Calculated properties

We ran r²SCAN on BeCu₂GeTe₄ (I-4, tetragonal) and found that its calculated E_gap (HOMO-LUMO) is 0.177 eV.
When the Hf₃MgN(1 1 0) surface (Cmcm, orthorhombic) (9.4 Å film) is calculated with PET-OMAD-S (machine-learned potential), the γ_surf is 1.95 J m⁻².
When Cd3SnAt8 (Pm) is calculated with r²SCAN+rVV10, the formation energy per atom is -0.73 eV atom⁻¹.
When Y3MnAl3Ge2 (P-62m) is calculated with r²SCAN (remark: not the ground state), the atomic volume is 19.7 A^3/atom.
We ran LDA on the PuRu₂Si₂(1 0 0) surface (I4/mmm, tetragonal) (4.1 Å film) and found that its WF is 4.68 eV.
When FLi₂NaTe (P4/mmm, tetragonal) is calculated with WC, the bulk modulus is 43 GPa.
We ran PBEsol on ordered Mg₀.₅Cd₀.₅Se₀.₂₅Te₀.₇₅ (Amm2, orthorhombic) (remark: doubtful) and found that its εs is 9.5.
We ran mTASK on Bi substituting for Ni in HNiOF (R3m) (1 in 7) and found that its total spin magnetic moment of the cell is 11 μ_B and its maximum site-projected spin moment is 1.669 μ_B.
We ran r²SCAN on a neutral La antisite on the Pd site (La_Pd) (site 2 of 3) in InLa₂Pd₄Zn₃ (P-4m2, tetragonal) (30-atom cell) and found that its electronic density of states near the Fermi level (within about 0.4 eV) is 0.618 states/eV per atom.
When the (11-20) surface of Ni3Cu (R-3m) (3.7 Å film) is calculated with BEEF-vdW, the WF is 4.63 eV.
We ran PBEsol on neutral interstitial H (Hᵢ) in BiCu₇O₁₂ (Im-3, cubic) (40-atom cell, from the pure elements) and found that its formation energy E_f is -0.98 eV.
When the Pd₂Si₂Zr(0 1 0) surface (Cmc2₁, orthorhombic) (5.6 Å film) is calculated with r²SCAN, the γ_surf is 1.93 J m⁻².
We ran HSE12 on the CoCuRu(10-10) surface (P-3m1, trigonal) (4.5 Å film) (remark: doubtful: the run may have ended in a false, metastable or unconverged electronic or spin state) and found that its electronic density of states near the Fermi level (within about 0.2 eV) is 0.368 states/eV per atom and its spin polarization near the Fermi level is 3.66 %.
We ran PBEsol on the CHf₆N₅(0 1 0) surface (Cmmm, orthorhombic) (13.6 Å film) and found that its WF is 2.31 eV.
We ran HSE06 on Ni₂O₇V₂ (C2/c, monoclinic) (remark: not the ground state) and found that its magnetic moment per atom is 0.36 μB/atom.
When Pd4CuIn (C2/m) is calculated with BEEF-vdW, the electronic density of states near the Fermi level (within about 0.4 eV) is 0.515 states/eV per atom.
We ran HISS on the Nb₂ScSi₂(1 0 0) surface (P4/mbm, tetragonal) (13.7 Å film) and found that its electronic density of states near the Fermi level (within about 0.2 eV) is 0.487 states/eV per atom.
When Ba substituting for K (9-fold site) in K2HZnSbS4 (P-1) (1 in 8) is calculated with r²SCAN, the lattice parameter a is 7.091 Å, the lattice parameter b is 7.320 Å, the lattice parameter c is 8.704 Å, the average bond length at the dopant site (9 nearest neighbors) is 3.352 Å and the relative variation of the volume per atom is -1.064 %.
We ran r²SCAN+D3(BJ) on a neutral S vacancy (site 5 of 5) in Mg2Zn4S5Se (Cm) (36-atom cell, from the pure elements) and found that its formation energy E_f is 4.25 eV.
We ran PBEsol on Fe4Al3Si (P4/mmm) and found that its electronic density of states near the Fermi level (within about 0.4 eV) is 0.995 states/eV per atom, its spin polarization near the Fermi level is -39.92 % and its maximum site-projected spin moment is 0.670 μ_B.
When substitutional Sb on the Ge site (Sb_Ge) in GeLa₃S₂ (P-3m1, trigonal) (1 in 4) is calculated with r²SCAN, the electronic density of states near the Fermi level (within about 0.4 eV) is 0.416 states/eV per atom.
We ran HSE06 on the Cl₂Cs₂F₄Rh(1 0 0) surface (I4/mmm, tetragonal) (13.8 Å film) and found that its E_vac − E_VBM is 7.55 eV.
We ran r²SCAN+rVV10 on a neutral I monovacancy (V_I) (site 2 of 2) in I₂S₂Zr (P-1, triclinic) (30-atom cell) and found that its total spin magnetic moment of the cell is 1 μ_B and its maximum site-projected spin moment is 0.313 μ_B.
When the (11-20) surface of SrLaPt2As2 (P-3m1) (6.4 Å film) is calculated with HSE06, the electronic density of states near the Fermi level (within about 0.2 eV) is 0.617 states/eV per atom.